Computed values

| compound | symmetry | case | method | remark | substitution energy [eV] |
|---|---|---|---|---|---|
| rhombohedral Ag3BrSe3Te | R3m | As dopant on a Se site, 1 in 12 | LAK | doubtful: it includes the strain energy of another functional's geometry | 1.1 |